Calculations on the etch step (*O)SiF3 + Cl(g) → *O• + SiClF3(g) (Cl• breaking the last Si-O back bond, from the Si side; once the site has reacted with 1 HF) on α-quartz SiO2(0001) slab with 9.7 F nm⁻² on the surface (cell area 1.44 nm²) with RPBE//r²SCAN+rVV10 (remark: r2SCAN+rVV10 missed its lab check on barriers; semilocal DFT tends to lower or remove radicals' barriers; without the halogen atom's spin-orbit coupling) yield a saddle-point energy relative to the separated reactants of 1.23 eV.